ReO3/α-Ga2O3(0001) contact; DFT-r2SCAN; areal energy density of the interface: 0.09 J m-2
2D heterostructure ZrSeS/PtTeS; HSE06 with r2SCAN's spin-orbit shift; calculated band gap E_g of PtTeS: 1.230 eV; calculated band gap E_g of ZrSeS: 1.376 eV
PdSi(011) (MnP type) covered by Al(111); r2SCAN+rVV10 (remark: this method failed its lab check); work of interfacial separation per unit area: 1.96 J m-2; adhesion energy W_ad (capped at twice the metal's surface energy): 1.96 J m-2
Cmcm ScGe2(010) on a P63/m Si3N4(10-10) substrate; r2SCAN+rVV10 with HSE06 band edges (remark: this method failed a lab check: a barrier's change between two metals on one substrate); Φ_Bn: 3.26 eV; Φ_Bp: 2.53 eV